{"compound": "TbRhSn", "space_group": "P-62m", "system": "Rh and Sn on each other's sites, charge: 0", "method": "DFT-r2SCAN", "defect formation energy E_form of a closely spaced antisite pair [eV]": 1.84}
{"compound": "monoclinic HfO₂", "space_group": "P2₁/c, monoclinic", "system": "Ca-on-Hf substitution paired with an Y-on-Hf substitution", "method": "DFT-HSE06", "net spin moment at charge -3 [μ_B]": 0}
{"compound": "CaAl2SiO6", "space_group": "Cc", "system": "Si vacancy", "method": "r²SCAN with HSE06 band edges", "remark": "further charges may be stable", "(+2/+1) thermodynamic transition level above the valence band edge [eV]": 0.59, "(+2/+1) thermodynamic transition level below the conduction band edge [eV]": 6.05, "(+1/0) thermodynamic transition level above the valence band edge [eV]": 1.78, "donor ionization energy (+1/0) [eV]": 4.86, "acceptor ionization energy (0/-1) [eV]": 2.24, "(0/-1) thermodynamic transition level below the conduction band edge [eV]": 4.40}
{"compound": "B2 RhY", "space_group": "Pm3̄m, cubic", "system": "(1 1 0) face, outermost layer RhY, subsurface RhY", "method": "DFT-r2SCAN", "mean in-plane tensile surface stress [N/m]": 2.4}
{"compound": "Sm2CoScO6", "space_group": "P21/c", "system": "Mg on Sm's site", "method": "r²SCAN with HSE06 band edges", "remark": "further charges may be stable", "zero-phonon line for electron capture in charge state 0 [eV]": 3.63, "Franck–Condon shift for electron capture at charge 0 [eV]": 0.63, "average vibrational quantum for electron capture by a centre of charge 0 [meV]": 77, "lower limit of the Huang-Rhys parameter for electron capture at q = 0": 8.2, "classical barrier for electron capture by multiphonon emission at a center of charge 0 [eV]": 3.57, "peak photon energy emitted if electron capture by the 0 charge state is radiative [eV]": 3.00}
{"compound": "Cd₂MgS₃", "space_group": "Imm2, orthorhombic", "system": "N-on-S substitution, 2b (0, 0.5, 0.27)", "method": "r²SCAN with HSE06 band edges", "remark": "further charges may be stable", "(+3/+2) thermodynamic transition level above the valence band edge [eV]": 0.07, "(+3/+2) thermodynamic transition level below the conduction band edge [eV]": 2.70, "acceptor ionization energy (0/-1) [eV]": 0.88, "(0/-1) thermodynamic transition level below the conduction band edge [eV]": 1.90}
{"compound": "CuBSeS", "space_group": "Cc", "system": "(010) surface, ending in S over B, from the bulk band edges", "method": "DFT-HSE06", "CBM depth below vacuum [eV]": 3.16}
{"compound": "As₄BeCdSi₂", "space_group": "I4̄, tetragonal", "system": "(1 0 1) face, outermost layer Cd, subsurface As, from the bulk band edges", "method": "DFT-r2SCAN", "ionization potential (IP) [eV]": 4.96}
{"compound": "CuInO₈W₂", "space_group": "C2/c, monoclinic", "system": "W vacancy defect", "method": "DFT-HSE06", "(-4/-5) thermodynamic transition level above the valence band edge [eV]": 1.44, "(-4/-5) thermodynamic transition level below the conduction band edge [eV]": 0.24}
{"compound": "AlN", "space_group": "P63mc", "system": "Ta migration by the interstitial mechanism, wurtzite, charge +2, unpaired electrons: 1", "method": "DFT-r2SCAN", "migration energy for two-dimensional diffusion in the (0 0 1) plane [eV]": 1.54, "3D migration energy E_m (upper bound) [eV]": 2.02}
{"compound": "O₅SrTi₂", "space_group": "C2, monoclinic", "system": "(1 0 0) face, outermost layer O, subsurface Sr, from the bulk band edges", "method": "DFT-HSE06", "ionization potential (IP) [eV]": 7.44}
{"compound": "ZnSiAsP", "space_group": "I212121", "system": "Si on Zn's site", "method": "r²SCAN with HSE06 band edges", "(+2/+1) thermodynamic transition level above the valence band edge [eV]": 1.16, "(+2/+1) thermodynamic transition level below the conduction band edge [eV]": 0.66, "(+1/0) thermodynamic transition level above the valence band edge [eV]": 1.51, "donor ionization energy (+1/0) [eV]": 0.30}